Simulation summary

At the r2SCAN level, Sc3Y in Imm2 shows a bulk modulus B_0 of 51 GPa.